## amorphous Ga-Zn mixed oxide with a molar Ga-to-Zn ratio of 1:1, Zn atom (bonded to 4 O at 1.94 to 2.14 Å) (the higher in coupling of 2 such), non-defective cell, melt-quench realization 4
r2SCAN with semicore states results
remark: such values missed their lab check; a learned potential made the glass
QCC C_Q for Zn-67: 19.9 MHz

## Si-H bond cleavage in SiH(SiH3)2-H (Si cluster model) by aqueous F⁻, no additional explicit waters, 1 M etchant, associative pathway
ωB97M-V/SMD//B3LYP-D4 results
remark: this method missed its lab check; no saddle was found, so a constrained structure stands in for it; with so few waters the separated reactants lie too high, so the etchant seems too reactive
ΔG_TS1 relative to the sum of the isolated reactants (Si–F bond making, T = 25 °C): 0.4 kJ/mol

## Ru(Me-amd)2(CO)2 adsorbed on Ru(0001) precovered with 1.9 Me-amd per nm², 1.59 nm² cell, Me-amd: N,N'-dimethylacetamidinate
r2SCAN+rVV10//rev-vdW-DF2 results
remark: the same calculation in rev-vdW-DF2 missed its lab check on clean surfaces
adsorption energy E_ads (negative = bound): -4.24 eV
shift in adsorption energy vs. the clean surface (positive if weaker): 1.29 eV

## inverse spinel zinc orthostannate [P4122], F replacing O (FO), lattice site 8d, neighbors Zn ×3 and Sn ×1 at avg. 2.04 Å, best-case growth for incorporation, element-referenced chemical potentials F: -3.66 eV, O: -2.81 eV
r2SCAN with HSE06 band edges results
remark: not checked against measurements
formation energy in the +1 charge state with the Fermi level at the valence band maximum: -2.59 eV
midgap formation energy: -0.95 eV

## transition state for gas-phase ligand exchange between ZnCl2 and SiH2I2 to give ZnClI and SiH2ClI, S = 0 pathway
ωB97X-D3(BJ) results
abs(ν_imag): 118 cm-1
net Hirshfeld charge on the first reactant moiety: 0.01 e

## amorphous Ga-Zn mixed oxide with a molar Ga-to-Zn ratio of 1:2, O atom (neighbours Zn at 1.91 Å (which has 4 O), Zn at 1.96 Å (5 O), Zn at 1.99 Å (5 O), Zn at 2.00 Å (5 O)), undefected host, quenched structure no. 3, broadening width 1 eV, energies corrected to reproduce the experimental peak in ZnO
r2SCAN with a full core hole results
remark: not checked against measurements; a learned potential made the glass
O K-edge absorption cross section at the 1st of 3 peaks: 1.21 Mb
oxygen K-edge photoabsorption cross section at peak 2 of 3: 0.55 Mb
σ_peak (O K-edge XAS, peak 3 of 3): 0.46 Mb

## germanium (100)-(2×1) with a single hydrogen on each dimer atom, after 1.6 H per nm² are replaced by bromine, reaction H(surface) + HBr(g) → Br(surface) + H2(g), 1.28 nm² slab cell
HSE06//r2SCAN+rVV10 results
remark: r2SCAN+rVV10 missed its lab check on metals
average ΔE of reaction over the coverage range from zero to the present coverage: -0.69 eV
mean differential reaction energy over the coverage step from 0.8 per nm² to this coverage: -0.69 eV

## alpha-aluminum oxide, Ta in an interstitial position (Ta_i), net spin moment: 1 μB for charge 0, 2 μB for charge -1, metastable defect configuration for charge 0
HSE06 results
remark: one charge is never the lowest (negative U); the spin is unsure; one vibration describes it poorly; from an extrapolated curve; such values missed their lab check
S (q = -1, from the q = 0 geometry): 48

## h-BN-like Zn0.67Mg0.33O with 4.17% In and 2.08% compensating vacancies on the cation sublattice, constrained to be planar, relaxed lattice parameters and positions (zero stress), one Zn29Mg16In2O48 SQS, no configurational averaging
LDA results
remark: the same calculation in HSE06 missed its lab check
calculated energy band gap (counting any defect levels): 1.31 eV

## C [Fd-3m], Pt on C's site, charge -2, spin 1, about C3v symmetry, nucleus: Pt with 7 C at 1.89 to 2.52 Å, part of the defect and with the most spin
PBEsol on HSE06 geometries results
remark: the ground state is unsure
net spin within the atom's Voronoi cell: 0.536 electrons

## YAl3N4 [Cm], Be replacing Y (BeY), atomically ordered alloy
r2SCAN with HSE06 band edges results
remark: a charge may not be stable; this method missed its lab check on levels
ZPL position for electron capture by a center of charge 0: 2.13 eV
E_rel (e⁻ capture at q = 0): 0.90 eV
average phonon energy ⟨ħω⟩ for electron trapping at a defect of charge 0: 72 meV
S (Huang–Rhys, lower bound) for e⁻ capture at q = 0: 12.5
classical NMP barrier (e⁻ capture, initial charge state 0): 0.42 eV
emission FWHM at 300 K for electron capture in charge state 0: 0.64 eV

## gaseous Cr(CO)4(NCMe), name: (acetonitrile)tetracarbonylchromium
binary-encounter-Bethe (BEB) theory on Hartree-Fock orbitals with an ωB97M-V threshold results
remark: not checked against measurements; its ionization threshold is unsure
total ionization cross section at an incident electron energy of 50 eV: 18.2 Å²
total ionization cross section at an incident electron energy of 70 eV: 20.3 Å²
total ionization cross section at an incident electron energy of 100 eV: 20.8 Å²
total ionization cross section at an incident electron energy of 200 eV: 17.8 Å²
total ionization cross section at an incident electron energy of 500 eV: 11.2 Å²
total ionization cross section at an incident electron energy of 1000 eV: 6.94 Å²

## otherwise clean Si(001)-2×1, with its top three layers of Ge, reaction Cl* + H* → HCl(g) (recombinative desorption) at the two atoms of one dimer (Ge-Cl and Ge-H), in-plane supercell area 2.36 nm²
rev-vdW-DF2//r2SCAN+rVV10 results
remark: r2SCAN+rVV10 missed its lab check on barriers
forward activation energy: 1.41 eV
activation energy of the reverse reaction starting from the adsorbed products: 0.11 eV
effective energy barrier including the desorption step (largest climb from any state to any later state): 1.56 eV

## amorphous In-Zn mixed oxide with a molar In-to-Zn ratio of 1:5, In atom (bonded to 5 O; to 4 O without the defect; 2.88 Å from the defect) at interstitial H (charge +1; as a hydroxyl; nearest metals Zn at 2.4 Å, Zn at 2.4 Å, Zn at 2.5 Å, In at 2.7 Å and Zn at 2.7 Å)
LAK on r2SCAN geometries results
remark: such values missed their lab check, which had only other elements; a learned potential made the glass
¹¹⁵In nuclear quadrupole coupling constant (C_Q): -280 MHz

## anatase TiO2 [I41/amd], Cr on Ti's site, charge +1, spin 1/2, about Cs symmetry, nucleus: O with 2 Ti at 1.93 to 1.96 Å and 1 Cr at 1.98 Å, 1.98 Å from the atom with the most spin
HSE06 results
¹⁷O principal hyperfine coupling constant (smallest in magnitude): -0.48 MHz
¹⁷O HFC principal value A_ii (second largest in magnitude): 0.90 MHz
principal component of A(¹⁷O) with the largest absolute value: 6.83 MHz
core spin-polarisation contribution to A_iso(¹⁷O): -2.29 MHz

## RhSi [Pnma], Au on Si's site
r²SCAN results
net Bader charge of gold: -0.49 e
μ(Au): 0 μB
trace of the relaxation volume tensor: 7.7 Å³
d_min(Au-Si): 2.56 Å
d_min(Au-Rh): 2.61 Å

## amorphous In-Ga-Zn oxide (In:Ga:Zn = 2:1:1), O atom (neighbours In at 2.01 Å (which has 5 O), In at 2.12 Å (4 O), In at 2.15 Å (6 O); 3.02 Å from the defect) at an O vacancy (charge 0; the missing O was bonded to 3 In and 1 Ga; nearest metals In at 1.8 Å, Ga at 1.9 Å, In at 2.6 Å, In at 3.4 Å and In at 3.6 Å), 1 eV broadening, energy scale calibrated to ZnO's measured peak
LAK with a full core hole on r2SCAN geometries results
remark: not checked against measurements; a learned potential made the glass
O K-edge absorption cross section at the 1st of 2 peaks: 0.78 Mb
oxygen K-edge photoabsorption cross section at peak 2 of 2: 0.70 Mb

## unsupported (-111) nanosheet comprising 6 cationic layers of m-ZrO2 (P21/c), samarium doping in the innermost layers, 2 Sm in place of Zr plus 1 O vacancy per 44 Å², bare surfaces
one-shot HSE06 on r2SCAN+rVV10 orbitals and geometries results
remark: not checked against measurements
E_sol, Sm from bixbyite Sm2O3, monoclinic ZrO2 given off: 0.719 eV per Sm

## N2H4 adsorbed on Rh(111) precovered with 9.9 CO per nm², 1.01 nm² cell
r2SCAN+rVV10//rev-vdW-DF2 results
remark: the same calculation in rev-vdW-DF2 missed its lab check on clean surfaces; the slab's lower magnetic state isn't used
adsorption energy E_ads (negative = bound): -2.40 eV
shift in adsorption energy vs. the clean surface (positive if weaker): -0.64 eV

## monoclinic (P21/c) HfO2 with S on 3.12% of the anion sites, no external stress, supercell composition Hf32O62S2
r2SCAN+rVV10 results
mass density ρ: 10.185 g/cm3
effective polar-mode frequency: 333 cm-1

## dissociation of adsorbed Si2H6 into adsorbed SiH3SiH2 and H on Co/Si-terminated CoSi(100) with 8.5 preadsorbed Cl atoms per nm², slab cell with a surface area of 1.17 nm²
RPBE//rev-vdW-DF2 results
remark: the surface itself rearranges; it may split as it lands; the layer rearranges into a higher form than its reference, and a lower one may exist; the reactant is unbound in this method, so this means little
activation barrier relative to the adsorbed reactant: 2.20 eV

## In-Ga-Zn oxide (amorphous, 2:3:1 metal atomic ratio), O atom (neighbours Zn at 1.96 Å (which has 4 O), Zn at 2.02 Å (4 O), In at 2.15 Å (5 O), In at 2.20 Å (5 O)), undefected host, quenched structure no. 1, broadening width 1 eV, energies corrected to reproduce the experimental peak in ZnO
r2SCAN with half a core hole results
remark: not checked against measurements; a learned potential made the glass
O K-edge absorption cross section at the 1st of 3 peaks: 0.87 Mb
oxygen K-edge photoabsorption cross section at peak 2 of 3: 1.11 Mb
σ_peak (O K-edge XAS, peak 3 of 3): 0.57 Mb

## bimolecular gas-phase abstraction step GeH3 + WF6 → GeH3F + WF5
transition-state theory with Eckart tunneling on ωB97M-V//ωB97X-D3(BJ) results
remark: not checked against measurements; strong spin-orbit coupling is left out
log10 of the fraction of collisions leading to reaction at 100 °C (high-pressure limit): -4.5
log10 of the fraction of collisions leading to reaction at 200 °C (high-pressure limit): -4.0
log10 of the fraction of collisions leading to reaction at 300 °C (high-pressure limit): -3.8
log10 of the fraction of collisions leading to reaction at 400 °C (high-pressure limit): -3.5

## Sb_4 on θ-TaN(0001) terminated by 1 ML NH at the next N sites, without surface reaction
RPBE results
remark: the same calculation in r2SCAN+rVV10 missed its lab check; an idealized termination
energy difference between heaped or upright and flat-lying structures (former minus latter): -1.58 eV

## amorphous In-Ga mixed oxide with a molar In-to-Ga ratio of 1:5, O atom (bonded to 1 In and 2 Ga; 3.67 Å from the defect) at interstitial H (charge +1; as a hydroxyl; nearest metals Ga at 2.3 Å, Ga at 2.6 Å, Ga at 2.8 Å, Ga at 2.8 Å and Ga at 2.8 Å)
HSE06 on r2SCAN geometries results
remark: such values missed their lab check; a learned potential made the glass; the sign means little, as η is near 1
¹⁷O quadrupole coupling constant (C_Q): -5.01 MHz

## amorphous Ga-Zn mixed oxide with a molar Ga-to-Zn ratio of 2:1, H on metal at an O vacancy holding two H (charge 0)
HSE06 on r2SCAN geometries results
remark: such values missed their lab check, which had only other elements; a learned potential made the glass
size of the quadrupole coupling C_Q of ²H, mean over the 7 sites where it's bonded to 1 Ga and 1 Zn: 0.074 MHz

## clean wurtzite ZnO(10-10), surface Zn atom (bonded to 3 O, and to Cl of the adsorbate; level with the adsorbate-free surface's top heavy atom; Zn-O 1.89 to 2.00 Å, Zn-adsorbate Cl 2.46 Å) beside reacted HCl (split into Cl (on Zn) and H (on O)), surface coverage 0.75 nm⁻²
r2SCAN ΔSCF on r2SCAN+rVV10 geometries results
remark: its lab check passed, but had no case like this; other products may be lower
Zn 2p3/2 core-level shift with respect to the substrate line: 0.35 eV
Zn 2p3/2 CLS in the initial-state approximation, relative to the substrate peak: 0.19 eV
final-state term of ΔE_B(Zn 2p3/2) relative to the substrate peak: 0.16 eV

## a-InGaZnO4 with 6.9 surface OH sites per nm², band of the antisymmetric Si-H stretch of SiH2 bonded to two O (one mode per cell) at the reacting site after the step O-SiH2(NEt2)* + H2O → O-SiH2(OH)* + HNEt2 (earlier: SiH2(NEt2)2 binds at O-H and loses NEt2 as HNEt2), 1.2 nm² per periodic cell
rev-vdW-DF2 results
remark: such values missed their lab check in r2SCAN+rVV10; one small patch, and a learned potential made the glass; the product may have lower forms
harmonic frequency ω: 2059 cm-1

## H interstitial close to the Si(001)/Si4O5N2 interface, 1.3 Å into the Si from interface 1, bonded to 1 N at charge +1, bonded to 1 Si at charge -1, Fermi level at the VBM of Si, against H2 molecules
r²SCAN results
remark: one site in one model; its rebonding leaves an atom further out short of a bond; not checked against measurements
E_f (q = 0): 1.20 eV

## amorphous Ga-Zn oxide (Ga:Zn = 5:1), O atom (bonded to 3 Ga; 3.02 Å from the defect) at an O vacancy (charge +2; the missing O was bonded to 3 Ga; nearest metals Ga at 1.8 Å, Ga at 2.0 Å, Ga at 2.4 Å, Ga at 3.2 Å and Ga at 3.2 Å)
LAK on r2SCAN geometries results
remark: such values missed their lab check; a learned potential made the glass; the sign means little, as η is near 1
¹⁷O quadrupole coupling constant (C_Q): 4.44 MHz

## amorphous In-Zn mixed oxide with a molar In-to-Zn ratio of 1:1, Zn atom (bonded to 4 O at 1.92 to 2.07 Å), non-defective cell, melt-quench realization 5
LAK on r2SCAN geometries results
remark: such values missed their lab check; a learned potential made the glass; the sign means little, as η is near 1
QCC C_Q for Zn-67: -18.2 MHz

## In2O3 (amorphous), O atom (bonded to 4 In at 2.16 to 2.36 Å), non-defective cell, melt-quench realization 6
r2SCAN with semicore states results
remark: such values missed their lab check; a learned potential made the glass
¹⁷O quadrupole coupling constant (C_Q): -2.76 MHz